Simulation summary

| Formula | System | Functional | Remark | Result |
|---|---|---|---|---|
| SiH2F2* → SiH2F* + F* on the Si-terminated NbSi2(10-12) surface | - | rev-vdW-DF2 | not checked against measurements | reaction energy relative to isolated adsorbed species, without coadsorbate interactions 0.07 eV |
| gaseous H2SO4 | name: sulfuric acid | ωB97M-V without VV10//ωB97X-D3(BJ) | not checked against measurements | α_iso (static, electronic) 5.28 Å^3 |
| wurtzite GaN with Mg on 25% of the cation sites and W on 8.33% of the cation sites | stress-free, one quasi-random Ga32Mg12W4N48 cell | r²SCAN+rVV10 | - | effective coordination number (ECN) of N 3.7; mean N bond length 1.958 Å |
| polar orthorhombic ZrO2 (space group Pca2_1) with 3.12% of the cations replaced by Al and 3.12% by Ta | stress-free, one quasi-random Zr30AlTaO64 cell, uniform polarization reversal with oxygen crossing the cation planes, through Pbcm | HSE06 on r²SCAN+rVV10 geometries | - | calculated VBM–CBM gap (at the transition state) 5.19 eV |
| bare β-Mo2N(001) | surface N atom (bonded to 6 Mo; 2.3 Å below the surface's top heavy atom; one of 8 alike) | r²SCAN ΔSCF on r²SCAN+rVV10 geometries | its lab check passed, but had no case like this | N 1s core-electron binding energy (CEBE) from EF on a scale anchored to one measured line 398.23 eV; XPS chemical shift of N 1s from the substrate component 0.21 eV; initial-state term of ΔEB(N 1s) relative to the substrate line 0.17 eV; screening component of the substrate-referenced nitrogen 1s binding-energy shift 0.04 eV |
| wurtzite AlN with Li on 2.08% of the cation sites and Si on 4.17% of the cation sites | stress-free, one quasi-random Al45Si2LiN48 cell | hybrid DFT (HSE06) | the same calculation in r2SCAN+rVV10 missed its lab check | electromechanical coupling coefficient k_t² 7.2 % |
| β-Si3N4(0001) slab carrying 6.0 OH and 6.0 NH surface groups per nm² | reaction O-H* + Mo(C6H6)2 → O-Mo(C6H6)(C6H6·H)*, 1.50 nm² cell | rev-vdW-DF2//r²SCAN+rVV10 | r2SCAN+rVV10 missed its lab check on barriers; a lower path may exist; the slab has a lower form | ΔE‡ (from the adsorbed state) 1.46 eV |
| substitutional Si at a lattice site 2.3 Å below the stepped Mo(321) surface | - | RPBE on rescaled rev-vdW-DF2 geometries | the same calculation in rev-vdW-DF2 missed its lab check on pure metals | substitutional formation energy E_form (Si supplied by solid silicon, Mo removed to solid molybdenum) -0.35 eV; E_seg (vs. equivalent site 4.0 Å deep, negative when this site is preferred) 0.00 eV |